Crystal; Space group; System; Method; Remark; Result
W4Ti3; R-3m; -; EAM (force field); -; "Hill shear modulus 88.41 GPa; E_Hill 228.7 GPa; c11 334.3 GPa; c12 132.8 GPa; c13 102.0 GPa; c33 320.1 GPa"
Sr2LaAl2Ge4; C2/m; -; DFT (LDA); -; density of states within about 0.4 eV of the Fermi energy 0.406 states/eV per atom
MoOCl3; P2_1/c; -; r2SCAN+rVV10; -; largest single-site spin moment (m_max) 0.452 Bohr magnetons
W4Ti; I4/m; (100) surface plane, 10.6 Å film; DFT (LDA); -; density of states within about 0.2 eV of the Fermi energy 0.783 states/eV per atom
Ag3P11; Cm; Pb_P center (site 5 of 7), 1 in 22; DFT (LDA); -; ΔE_sub 1.03 eV
RbNa2H3; Immm; -; DFT (r2SCAN); -; effective mass of electrons 0.68 m_e
Ga3NAs2; C222_1; V_N^{×} center, 24-atom cell; DFT (r2SCAN); -; "mean outward NN displacement Δr around the defect -0.053 Å; largest displacement of a host atom 0.349 Å"
Ir5Pt; Cmmm; (010) surface, 11.6 Å film; HSEsol; doubtful: it includes the strain energy of another functional's geometry; E_surf 3.92 J/m^2
Cs2SiH6; Fm-3m; (110) surface, 8.9 Å film; HISS+SOC; -; valence band maximum below the vacuum level 5.26 eV
NaSrLaF6; P3; neutral F vacancy (next to 8 F, 2 La, 1 Na and 1 Sr), 27-atom cell; DFT-PBEsol; -; "M_tot per cell 1 Bohr magnetons; largest single-site spin moment (m_max) 0.082 Bohr magnetons"
In3Ag13; Amm2; Sn_In center (next to 11 Ag and 1 In), 1 in 6; DFT (r2SCAN); -; density of states within about 0.4 eV of the Fermi energy 0.256 states/eV per atom
RhAuGeSe4; Imma; -; DFT-PBEsol; -; V/N 21.4 Å³ per atom
Ca2TeCl2; P-3m1; (11-20) surface, 9.0 Å film; HSE03; -; calculated smallest direct gap 3.197 eV
L21 GaRu2Mn; -; Pb_Ga center, 1 in 8; DFT (r2SCAN); not the ground state; "density of states within about 0.4 eV of the Fermi energy 0.534 states/eV per atom; spin polarisation of the electronic states near the Fermi level 64.67 %; M_tot per cell 18.77 Bohr magnetons; largest single-site spin moment (m_max) 3.237 Bohr magnetons"
MoWS3Se; P-1; -; r2SCAN+D3(BJ); -; "lattice parameter a 3.200 Å; lattice parameter b 5.541 Å; cell length c 12.98 Å"
Ag4Pd5Mg; P4/mmm; (101) surface plane, 9.3 Å film; hybrid DFT (HSE06); -; E_vac − EF 4.42 eV